Simulation summary

## yttrium sulfide (Y5S6) in C2/m
r²SCAN results
Y 4d PDOS per atom integrated over occupied states: 2.0
S 3p PDOS per atom integrated over occupied states: 4.7
centre of gravity of the occupied S 3p states with respect to the Fermi energy: -4.85 eV

## KCuPO4 (potassium copper phosphate) in Pbca
r2SCAN+U results
O 2p PDOS per atom integrated over occupied states: 5.1
oxygen 2p band centre (filled states only, valence band top at zero): -2.89 eV

## Tl3Mg2NiF9 in P-3m1
r2SCAN+U results
F 2p PDOS per atom integrated over occupied states: 5.7
fluorine 2p band centre (filled states only, valence band top at zero): -3.37 eV

## intermetallic MgPdSn in P-62m
r²SCAN results
Pd 4d PDOS per atom integrated over occupied states: 9.5
centre of gravity of the occupied Pd 4d states with respect to the Fermi energy: -3.44 eV
Sn 5s PDOS per atom integrated over occupied states: 1.6
centre of gravity of the occupied Sn 5s states with respect to the Fermi energy: -7.62 eV
Sn 5p PDOS per atom integrated over occupied states: 3.2
centre of gravity of the occupied Sn 5p states with respect to the Fermi energy: -3.31 eV

## yttrium indium plutonium telluride (Y2In3PuTe6) in C2/m
r2SCAN+rVV10 results
Y 4d PDOS per atom integrated over occupied states: 1.9
In 5s PDOS per atom integrated over occupied states: 1.9
indium 5s band centre (filled states only, valence band top at zero): -3.71 eV
In 5p PDOS per atom integrated over occupied states: 1.1
Pu 6d PDOS per atom integrated over occupied states: 2.1
Pu 5f PDOS per atom integrated over occupied states: 5.4

## CuMnTeS in R3m
r²SCAN results
Cu 3d PDOS per atom integrated over occupied states: 9.7
centre of gravity of the occupied Cu 3d states with respect to the Fermi energy: -2.60 eV
Mn 3d PDOS per atom integrated over occupied states: 5.3
centre of gravity of the occupied Mn 3d states with respect to the Fermi energy: -3.01 eV
Te 5s PDOS per atom integrated over occupied states: 1.8
centre of gravity of the occupied Te 5s states with respect to the Fermi energy: -11.24 eV

## intermetallic Gd3Mg3AuTl2 in P-62m
r²SCAN results
Tl 6s PDOS per atom integrated over occupied states: 1.4
centre of gravity of the occupied Tl 6s states with respect to the Fermi energy: -6.96 eV
Tl 6p PDOS per atom integrated over occupied states: 2.9
centre of gravity of the occupied Tl 6p states with respect to the Fermi energy: -1.53 eV

## mercury antimonide (HgSb2) in Cmcm
r2SCAN+rVV10 results
Hg 5d PDOS per atom integrated over occupied states: 9.9
centre of gravity of the occupied Hg 5d states with respect to the Fermi energy: -7.37 eV
Sb 5s PDOS per atom integrated over occupied states: 1.8
centre of gravity of the occupied Sb 5s states with respect to the Fermi energy: -9.45 eV
Sb 5p PDOS per atom integrated over occupied states: 3.4
centre of gravity of the occupied Sb 5p states with respect to the Fermi energy: -3.37 eV

## titanium manganese telluride (Ti6MnTe2) in P-62m
r²SCAN results
Te 5p PDOS per atom integrated over occupied states: 4.4
centre of gravity of the occupied Te 5p states with respect to the Fermi energy: -5.25 eV

## yttrium iridium platinum silicide (Y2IrPtSi4) in Amm2
r²SCAN results
Si 3p PDOS per atom integrated over occupied states: 2.9
centre of gravity of the occupied Si 3p states with respect to the Fermi energy: -3.99 eV

## Cs2HPO4·2H2O in P21/c
r²SCAN results
O 2p PDOS per atom integrated over occupied states: 5.1
oxygen 2p band centre (filled states only, valence band top at zero): -2.66 eV

## barium bismuth antimonide (BaBi2Sb) in P4/mmm
r2SCAN+rVV10 results
Sb 5s PDOS per atom integrated over occupied states: 1.9
centre of gravity of the occupied Sb 5s states with respect to the Fermi energy: -8.81 eV
Sb 5p PDOS per atom integrated over occupied states: 3.6
centre of gravity of the occupied Sb 5p states with respect to the Fermi energy: -2.21 eV

## barium yttrium selenide (Ba5YSe6) in C2/m
r2SCAN+rVV10 results
Ba 5p PDOS per atom integrated over occupied states: 6.0
centre of gravity of the occupied Ba 5p states with respect to the Fermi energy: -14.47 eV
Y 4d PDOS per atom integrated over occupied states: 1.8
Se 4p PDOS per atom integrated over occupied states: 5.3
centre of gravity of the occupied Se 4p states with respect to the Fermi energy: -3.76 eV

## gold antimonide (Au7Sb3) in Immm
r²SCAN results
Au 5d PDOS per atom integrated over occupied states: 9.7
centre of gravity of the occupied Au 5d states with respect to the Fermi energy: -4.52 eV
Sb 5s PDOS per atom integrated over occupied states: 1.8
centre of gravity of the occupied Sb 5s states with respect to the Fermi energy: -9.40 eV
Sb 5p PDOS per atom integrated over occupied states: 3.4
centre of gravity of the occupied Sb 5p states with respect to the Fermi energy: -3.71 eV

## tantalum sulfide (TaS5) in P21/m
r2SCAN+rVV10 results
Ta 5d PDOS per atom integrated over occupied states: 3.7
S 3p PDOS per atom integrated over occupied states: 4.2
centre of gravity of the occupied S 3p states with respect to the Fermi energy: -4.34 eV

## C12H17N3O2S in Pc
r2SCAN+rVV10 results
C 2p PDOS per atom integrated over occupied states: 2.8
carbon 2p band centre (filled states only, valence band top at zero): -5.09 eV
H 1s PDOS per atom integrated over occupied states: 0.6
hydrogen 1s band centre (filled states only, valence band top at zero): -5.62 eV
O 2p PDOS per atom integrated over occupied states: 4.4
oxygen 2p band centre (filled states only, valence band top at zero): -4.69 eV

## intermetallic LaNi6Al6 in Immm
r²SCAN results
Al 3p PDOS per atom integrated over occupied states: 2.3
centre of gravity of the occupied Al 3p states with respect to the Fermi energy: -3.81 eV

## CoMnSeO6 in C2/c
r2SCAN+U results
O 2p PDOS per atom integrated over occupied states: 4.9
oxygen 2p band centre (filled states only, valence band top at zero): -3.64 eV

## CsRb2HgF6 in P21/c
r²SCAN results
F 2p PDOS per atom integrated over occupied states: 5.7
fluorine 2p band centre (filled states only, valence band top at zero): -2.10 eV

## intermetallic Ca2Cu5Au5 in Pmmm
r²SCAN results
Cu 3d PDOS per atom integrated over occupied states: 9.8
centre of gravity of the occupied Cu 3d states with respect to the Fermi energy: -2.74 eV
Au 5d PDOS per atom integrated over occupied states: 9.8
centre of gravity of the occupied Au 5d states with respect to the Fermi energy: -5.00 eV

## Y3AgGeS7 in P63
r²SCAN results
S 3p PDOS per atom integrated over occupied states: 4.7
sulfur 3p band centre (filled states only, valence band top at zero): -2.46 eV

## SrLaGe4 in I-4m2
r²SCAN results
La 5d PDOS per atom integrated over occupied states: 2.1
centre of gravity of the occupied La 5d states with respect to the Fermi energy: -2.42 eV
La 4f PDOS per atom integrated over occupied states: 0.2
centre of gravity of the occupied La 4f states with respect to the Fermi energy: -1.44 eV
Ge 4s PDOS per atom integrated over occupied states: 1.4
centre of gravity of the occupied Ge 4s states with respect to the Fermi energy: -8.91 eV

## intermetallic LaSc8 in I4/mmm
r²SCAN results
La 5d PDOS per atom integrated over occupied states: 3.0
centre of gravity of the occupied La 5d states with respect to the Fermi energy: -1.15 eV
La 4f PDOS per atom integrated over occupied states: 0.1
centre of gravity of the occupied La 4f states with respect to the Fermi energy: -0.52 eV
Sc 3d PDOS per atom integrated over occupied states: 1.8
centre of gravity of the occupied Sc 3d states with respect to the Fermi energy: -0.89 eV

## Ca5Pd4Zn in P4/mmm
r²SCAN results
Pd 4d PDOS per atom integrated over occupied states: 9.7
centre of gravity of the occupied Pd 4d states with respect to the Fermi energy: -2.70 eV
Zn 3d PDOS per atom integrated over occupied states: 10
centre of gravity of the occupied Zn 3d states with respect to the Fermi energy: -7.36 eV

## ZrNiGe in Pnma
r²SCAN results
Zr 4d PDOS per atom integrated over occupied states: 3.1
centre of gravity of the occupied Zr 4d states with respect to the Fermi energy: -2.49 eV
Ni 3d PDOS per atom integrated over occupied states: 8.9
centre of gravity of the occupied Ni 3d states with respect to the Fermi energy: -2.22 eV
Ge 4s PDOS per atom integrated over occupied states: 1.3
centre of gravity of the occupied Ge 4s states with respect to the Fermi energy: -9.52 eV

## vanadium molybdenum antimonide (V5MoSb2) in P-4m2
r²SCAN results
Sb 5p PDOS per atom integrated over occupied states: 3.6
centre of gravity of the occupied Sb 5p states with respect to the Fermi energy: -4.75 eV

## potassium cadmium gold sulfide (K2CdAu4S4) in Ibam
r²SCAN results
K 3p PDOS per atom integrated over occupied states: 6.0
potassium 3p band centre (filled states only, valence band top at zero): -13.67 eV
Cd 4d PDOS per atom integrated over occupied states: 10
cadmium 4d band centre (filled states only, valence band top at zero): -8.12 eV
Au 5d PDOS per atom integrated over occupied states: 9.6
gold 5d band centre (filled states only, valence band top at zero): -3.01 eV

## titanium vanadium germanide (Ti4VGe3) in I4/mcm
r²SCAN results
Ge 4p PDOS per atom integrated over occupied states: 3.2
centre of gravity of the occupied Ge 4p states with respect to the Fermi energy: -3.27 eV

## C34H42Si4 in P-1
r2SCAN+rVV10 results
Si 3p PDOS per atom integrated over occupied states: 1.9
silicon 3p band centre (filled states only, valence band top at zero): -5.52 eV
C 2p PDOS per atom integrated over occupied states: 3.3
carbon 2p band centre (filled states only, valence band top at zero): -4.96 eV
H 1s PDOS per atom integrated over occupied states: 0.6
hydrogen 1s band centre (filled states only, valence band top at zero): -5.12 eV

## WO2IBr in Cc
r2SCAN+rVV10 results
Br 4p PDOS per atom integrated over occupied states: 5.3
bromine 4p band centre (filled states only, valence band top at zero): -2.08 eV

## Y8SnGe3Te4 in R-3m
r2SCAN+rVV10 results
Y 4d PDOS per atom integrated over occupied states: 2.0
centre of gravity of the occupied Y 4d states with respect to the Fermi energy: -2.36 eV
Sn 5s PDOS per atom integrated over occupied states: 1.3
centre of gravity of the occupied Sn 5s states with respect to the Fermi energy: -6.98 eV
Sn 5p PDOS per atom integrated over occupied states: 3.2
centre of gravity of the occupied Sn 5p states with respect to the Fermi energy: -1.28 eV

## intermetallic Ag2Zn2Al3 in C2/m
r²SCAN results
Ag 4d PDOS per atom integrated over occupied states: 9.8
centre of gravity of the occupied Ag 4d states with respect to the Fermi energy: -5.58 eV
Zn 3d PDOS per atom integrated over occupied states: 10
centre of gravity of the occupied Zn 3d states with respect to the Fermi energy: -7.99 eV
Al 3p PDOS per atom integrated over occupied states: 2.6
centre of gravity of the occupied Al 3p states with respect to the Fermi energy: -4.00 eV